Simulation summary

r2SCAN meta-GGA run on TaTi2 [P63/mmc] finished: ρ_calc = 8.920 g/cm3, mean distance to the closest neighbouring atom = 2.715 Å, lattice constant a = 5.295 Å, lattice parameter c = 8.486 Å, average distance from the Ti site to its 6 nearest neighbors = 2.651 Å
r2SCAN meta-GGA run on Nb4Cr [I4/m, #87] finished: ρ_calc = 8.424 g/cm3, mean distance to the closest neighbouring atom = 2.712 Å, lattice constant a = 7.243 Å, lattice parameter c = 3.183 Å, average distance from the Cr site to its 8 nearest neighbors = 2.712 Å